First-principles data

[GGA-PBE] orthorhombic Ru7Ni3 intermetallic in No. 38, -1.6% biaxial strain in the (100) plane: maximum first-shell Ni–neighbour separation r_max = 2.647 Å, strain perpendicular to the (100) plane = 0.942 %